Calculated properties

We ran HSE06 on r2SCAN+rVV10 geometries on an isolated slab of 6 cation layers cleaved from bulk Fm-3m fluorite CeO2 parallel to (100) (each surface carrying 2 added H2O per 29 Å²) (remark: not checked against measurements; sensitive to the arrangement of H; the k-mesh can miss a band edge) and found that its average bulk-based EA of the two surfaces is 3.50 eV.
We ran r2SCAN+rVV10 on a free-standing (001) film of 3 cation layers cut from rutile (P42/mnm) GeO2 (bare, held to its symmetry) (remark: not checked against measurements; keeps its phase only while its symmetry is held; the k-mesh can miss a band edge) and found that its average bulk-based EA of the two surfaces is 5.29 eV.
We ran one-shot HSE06 on r2SCAN+rVV10 orbitals and geometries on free-standing SnO2 in the rutile structure (P42/mnm, (100) slab, thickness = 6 cation layers) ((2×1) surface cell of 30 Å², 2 NH3 adsorbed per side) (remark: not checked against measurements; sensitive to the arrangement of H; a one-shot gap may be too wide; the k-mesh can miss a band edge) and found that its depth of the conduction band minimum below the vacuum level, averaged over both faces is 2.49 eV and its computed electronic band gap (counting any surface states) is 3.30 eV.
We ran r2SCAN+rVV10 on an unsupported (001) nanosheet comprising 8 cationic layers of orthorhombic Pca21-ZrO2 (P along [001], double-sided H2O adsorption (2 per face) with 1 H⁺ removed at P+ and re-adsorbed at P−, all per 27 Å² cell) (remark: not checked against measurements; sensitive to the arrangement of H; the k-mesh can miss a band edge) and found that its bulk-based EA of the positively polarized surface is 1.72 eV and its electron affinity from the bulk CBM at the negative polar surface is 1.07 eV.
We ran HSE06 on r2SCAN+rVV10 geometries on a free-standing (001) film of 4 cation layers cut from non-polar orthorhombic (Pbcn) HfO2 (indexed on a 4.9 × 5.7 × 5.2 Å cell, bare) (remark: not checked against measurements; the k-mesh can miss a band edge) and found that its average bulk-based EA of the two surfaces is 1.95 eV.
When a free-standing (111)-cut slab of Pbca TiO2 (brookite) containing 3 layers of metal atoms (indices defined for lattice constants 9.2, 5.4, 5.1 Å, nothing adsorbed) is calculated with one-shot HSE06 on r2SCAN+rVV10 orbitals and geometries (remark: not checked against measurements; one-shot gaps come out too wide in this compound; the k-mesh can miss a band edge), the depth of the conduction band minimum below the vacuum level, averaged over both faces is 3.77 eV and the computed electronic band gap (counting any surface states) is 4.52 eV.
We ran HSE06 on r2SCAN+rVV10 geometries on an unsupported (101) nanosheet comprising 8 cationic layers of orthorhombic Pca21-Hf0.5Zr0.5O2 (polar c axis, alternating Hf/Zr planes, F⁻ and H⁺ added to the positive and negative faces respectively, 1 of each per 37 Å² surface cell) (remark: not checked against measurements; sensitive to the arrangement of H; the k-mesh can miss a band edge) and found that its bulk-based EA of the positively polarized surface is 2.09 eV and its electron affinity from the bulk CBM at the negative polar surface is 1.14 eV.
When an isolated Al2O3(001) slab of 6 cation layers built from the θ phase (C2/m) (planes indexed in a 11.8 × 2.9 × 5.6 Å lattice, strained by -2% along both in-plane axes, bare surfaces) is calculated with one-shot HSE06 on r2SCAN+rVV10 orbitals and geometries (remark: not checked against measurements; the k-mesh can miss a band edge), the average bulk-based EA of the two surfaces is 1.24 eV.